Within r2SCAN + SOC, C10H22N4O10 (space group #5) is found to have a r2SCAN-calculated gap including spin-orbit effects of 3.49 eV.

ordered Na1.5Li0.5NpN3 (space group #12) was studied in r2SCAN + SOC, where its r2SCAN-calculated gap including spin-orbit effects equals 0.46 eV.

Within r2SCAN + SOC, C9H10N4O2S (space group #2) is found to have a r2SCAN-calculated gap including spin-orbit effects of 1.41 eV.

Within r2SCAN + SOC, ordered LiMg0.5Cd0.5Cl3 (space group #146) is found to have a r2SCAN-calculated gap including spin-orbit effects of 4.64 eV.

Within r2SCAN + SOC, scheelite-type bismuth(III) arsenate is found to have a r2SCAN-calculated gap including spin-orbit effects of 3.05 eV.

Within r2SCAN + SOC, InAlS3 (space group Cmc21) is found to have a r2SCAN-calculated gap including spin-orbit effects of 2.51 eV.

Within r2SCAN + SOC, K2Pt(CN)4 (space group Pccn) is found to have a r2SCAN-calculated gap including spin-orbit effects of 2.23 eV.

BaNO11P3 (space group #14) was studied in r2SCAN + SOC, where its r2SCAN-calculated gap including spin-orbit effects equals 3.62 eV.

Within r2SCAN + SOC, Cs3PaSn2S6 (space group C2/m) is found to have a r2SCAN-calculated gap including spin-orbit effects of 1.17 eV.

Within r2SCAN + SOC, C16H10Cl2N2O4 (space group #14) is found to have a r2SCAN-calculated gap including spin-orbit effects of 1.15 eV.

Within r2SCAN + SOC, Cd2KP3Zn2 (space group #166) is found to have a r2SCAN-calculated gap including spin-orbit effects of 0.78 eV.

LiTaO2 (space group P63/mmc) was studied in r2SCAN + SOC, where its r2SCAN-calculated gap including spin-orbit effects equals 1.91 eV.

Ca2N3Nb (space group #64) was studied in r2SCAN + SOC, where its r2SCAN-calculated gap including spin-orbit effects equals 2.24 eV.

InMgScSe3 (space group #63) was studied in r2SCAN + SOC, where its r2SCAN-calculated gap including spin-orbit effects equals 1.48 eV.

Within r2SCAN + SOC, C4H4B2N20 (space group #2) is found to have a r2SCAN-calculated gap including spin-orbit effects of 2.02 eV.

Within r2SCAN + SOC, Cs2SrMgI6 (space group Fm-3m) is found to have a r2SCAN-calculated gap including spin-orbit effects of 3.52 eV.

C20H36N2O4 (space group P-1) was studied in r2SCAN + SOC, where its r2SCAN-calculated gap including spin-orbit effects equals 3.46 eV.

Within r2SCAN + SOC, CsO5PTe (space group #2) is found to have a r2SCAN-calculated gap including spin-orbit effects of 4.46 eV.

As3LaZn3 (space group #176) was studied in r2SCAN + SOC, where its r2SCAN-calculated gap including spin-orbit effects equals 0.66 eV.

O8P2SnSr (space group #12) was studied in r2SCAN + SOC, where its r2SCAN-calculated gap including spin-orbit effects equals 4.62 eV. As measured, O8P2SnSr (phase not stated) has an optical gap of 3.76 eV (UV absorption edge, UV-Vis absorption).

Within r2SCAN + SOC, Hg2ZnS3 (space group Cmc21) is found to have a r2SCAN-calculated gap including spin-orbit effects of 0.62 eV.

AuFrS2 (space group #63) was studied in r2SCAN + SOC, where its r2SCAN-calculated gap including spin-orbit effects equals 1.29 eV.

ZnIn2SnCl6 (space group P1) was studied in r2SCAN + SOC, where its r2SCAN-calculated gap including spin-orbit effects equals 2.58 eV.

ordered ZnSe0.75S0.25 (space group #215) was studied in r2SCAN + SOC, where its r2SCAN-calculated gap including spin-orbit effects equals 1.91 eV.